First-principles data

Cd-doped wurtzite ZnS with Cd on 50% of cation sites, fully relaxed Zn24Cd24S48 supercell, one special quasi-random structure | r2SCAN (remark: not checked against measurements) | k_t²: 1.2 %
wurtzite GaN co-doped with Be (4.17% of cation sites) and Si (4.17% of cation sites), fully relaxed Ga44Be2Si2N48 supercell, one special quasi-random structure | HSE06 (remark: not checked against measurements) | k_t²: 1.4 %
wurtzite ZnO with Na on 8.33% of the cation sites and compensating vacancies on 4.17% of the O sites, stress-free, one quasi-random Zn44Na4O46 cell | r2SCAN+rVV10 (remark: not checked against measurements) | k_t²: 9.2 %